Formula & Symmetry & Case & Method & Remark & Surface energy γ [J/m²] \\
\hline
tetragonal CaAlSi(100) & I4$_{1}$md, No. 109 & 12.6 Å thick film & HSE & doubtful: it includes the strain energy of another functional's geometry & 0.93 \\